compound, system, method, remark, maximum Gibbs energy rise from the reactants or any minimum to a later transition state at 80 °C [kJ/mol], lg(k/s⁻¹) per bond from Eyring theory in pure H2O at 80 °C, maximum Gibbs energy rise from the reactants or any minimum to a later transition state at 160 °C [kJ/mol], lg(k/s⁻¹) per bond from Eyring theory in pure H2O at 160 °C
the aqueous cleavage of the Ge-Ge bond of Ge(GeH3)(SiH3)(OH)-GeH3 (a cluster model of SiGe) by water, "3 further explicit waters, in pure water, direct path with no adduct", ωB97M-V/SMD//B3LYP-D4, this method missed its lab check; the change with temperature is unreliable; ωB97M-V's barriers for Ge and SiGe are far above those from measured etch rates, 153.9, -9.9, 167.0, -7.2